First-principles data

DFT-r2SCAN predicts that orthorhombic AlNOZn (Pmc2₁) has a mean lattice thermal conductivity at 300 K of 25.99 W/(m K) and a mean lattice thermal conductivity at 300 K with a single isotope of each element of 27.08 W/(m K).
EAM (force field) gives Zr4Au (I4/mmm) (remark: without LO-TO splitting) a top optical phonon of 187 cm-1.
DFT-HSE06 gives Ag2Al2SeS3 (C2) a lowest optical phonon at the zone centre (negative if imaginary) of 36.92 cm⁻¹.
optB86b-vdW predicts that RbLiZnTe2 (P3m1) has a volume of 31 Å³/atom.